Calculations on gaseous InH3(CO) (name: carbonyltrihydridoindium) with binary-encounter-Bethe (BEB) theory on G0W0 levels//ωB97X-D3(BJ) (remark: this method missed its lab check) yield a peak value of the total electron ionisation cross-section Q_ion of 8.48 Å².
Calculations on gaseous Si(O)MeF (name: fluoro(methyl)oxosilicon) with binary-encounter-Bethe (BEB) theory on Hartree-Fock orbitals with an ωB97M-V threshold (remark: this method missed its lab check) yield a peak value of the total electron ionisation cross-section Q_ion of 7.76 Å².
With binary-encounter-Bethe (BEB) theory on G0W0 levels//ωB97X-D3(BJ), we obtain for gaseous GeMe(NH2) (name: amido(methyl)germanium) (remark: this method missed its lab check) a peak value of the total electron ionisation cross-section Q_ion of 10.1 Å².
With binary-encounter-Bethe (BEB) theory on Hartree-Fock orbitals with an ωB97M-V threshold, we obtain for gaseous In(vinyl)3 (name: trivinylindium) (remark: this method missed its lab check) a peak value of the total electron ionisation cross-section Q_ion of 19.1 Å².
Calculations on gaseous Ni(iPr-amd) (name: (N,N'-diisopropylacetamidinato)nickel) with binary-encounter-Bethe (BEB) theory on G0W0 levels//ωB97X-D3(BJ) (remark: not checked against measurements) yield a peak value of the total electron ionisation cross-section Q_ion of 32.9 Å² and an electron energy at the peak of the ionisation cross section of 78 eV.
With binary-encounter-Bethe (BEB) theory on Hartree-Fock orbitals with an ωB97M-V threshold, we obtain for gaseous BMe2(OH) (name: hydroxydimethylborane) (remark: this method missed its lab check) a peak value of the total electron ionisation cross-section Q_ion of 9.22 Å².
Calculations on gaseous Rh(NMe2)2 (name: bis(dimethylamido)rhodium) with binary-encounter-Bethe (BEB) theory on G0W0 levels//ωB97X-D3(BJ) (remark: not checked against measurements) yield a peak value of the total electron ionisation cross-section Q_ion of 25.8 Å² and an electron energy at the peak of the ionisation cross section of 72 eV.
Calculations on gaseous La(OH)(OEt)2 (name: diethoxo(hydroxo)lanthanum) with binary-encounter-Bethe (BEB) theory on G0W0 levels//ωB97X-D3(BJ) (remark: not checked against measurements) yield a peak value of the total electron ionisation cross-section Q_ion of 24.3 Å² and an electron energy at the peak of the ionisation cross section of 77 eV.
Calculations on gaseous Si(OH)(OEt) (name: ethoxo(hydroxo)silicon) with binary-encounter-Bethe (BEB) theory on G0W0 levels//ωB97X-D3(BJ) (remark: this method missed its lab check) yield a peak value of the total electron ionisation cross-section Q_ion of 12.7 Å².
Calculations on gaseous B(OH)3 (name: trihydroxyborane) with binary-encounter-Bethe (BEB) theory on Hartree-Fock orbitals with an ωB97M-V threshold (remark: this method missed its lab check) yield a peak value of the total electron ionisation cross-section Q_ion of 6.72 Å².
With binary-encounter-Bethe (BEB) theory on Hartree-Fock orbitals with an ωB97M-V threshold, we obtain for gaseous ZnMe(OiPr) (name: isopropoxo(methyl)zinc) (remark: this method missed its lab check) a peak value of the total electron ionisation cross-section Q_ion of 15.1 Å².
With binary-encounter-Bethe (BEB) theory on G0W0 levels//ωB97X-D3(BJ), we obtain for gaseous Cu(allyl) (name: (allyl)copper) (remark: not checked against measurements) a peak value of the total electron ionisation cross-section Q_ion of 12.4 Å² and an electron energy at the peak of the ionisation cross section of 84 eV.